DFT results

DFT-PBEsol run on As2 Ba1 Mn2 O1 (space group P4/mmm, no. 123), 120° spin-spiral state finished: average nearest-neighbor distance = 2.399 Å
DFT-PBEsol run on Fe1 In4 (space group Im-3m, no. 229), 120° spin-spiral state finished: average nearest-neighbor distance = 2.635 Å